Computed values

Q: What does r²SCAN give for the D022 Pd<sub>3</sub>Ta(101) surface (terminated by half a plane of Pd, with Pd and Ta beneath)?
A: The surface formation energy is 2.35 J m⁻².

Q: What does r²SCAN give for the AlCr<sub>4</sub>B<sub>6</sub>(010) surface (space group Cmmm, #65) (terminated by half a plane of Al, with Cr beneath)?
A: The surface formation energy is 2.54 J m⁻².

Q: What does r²SCAN give for the MoN<sub>2</sub>(10-12) surface (space group P6<sub>3</sub>/mmc, #194) (MoN<sub>2</sub>-terminated, with MoN<sub>2</sub> beneath)?
A: The surface formation energy is 2.74 J m⁻².

Task: estimate the r2SCAN+rVV10 result for the Tl<sub>6</sub>SCl<sub>4</sub>(101) surface (space group P4/mnc, #128) (Cl-terminated, with Tl beneath).
Answer: surface formation energy 0.29 J m⁻²

Task: estimate the r²SCAN result for the RuSc<sub>3</sub>Si<sub>3</sub>(001) surface (space group Pnma, #62) (Si-terminated, with Sc beneath).
Answer: surface formation energy 1.48 J m⁻²

Task: estimate the r²SCAN result for the SnCaSrN(001) surface (space group Cmcm, #63) (SnCaSrN-terminated, with SnCaSrN beneath).
Answer: surface formation energy 0.60 J m⁻²

Q: What does r²SCAN give for a (010) slab of orthorhombic SmRu2B2 (space group Fddd, no. 70) (terminated by B over SmRu2)?
A: The surface formation energy is 2.11 J m⁻².

Task: estimate the r²SCAN result for the (121) surface of Ba7Ge6 (space group Pnma) (ending in Ba (out of BaGe) over Ba, half a plane of Ba4Ge4, Ba3Ge, Ge, Ge (out of BaGe) and Ba).
Answer: surface formation energy 0.57 J m⁻²